Si (space group P-3m1) was studied in DFT-r2SCAN, where its ρ_calc equals 2.33 g/cm3, its formation energy with respect to competing phases equals 95 meV per atom, its cohesive energy per atom equals 4.57 eV/atom and its DOS at the Fermi level equals 0.12 per eV per atom. Experiment gives Si (Fd-3m) a cohesive energy of 439 kJ/mol (standard atomisation enthalpy). Experiment gives Si (phase not stated) a density of 2.33 g/cm³ (p+ diffused layer).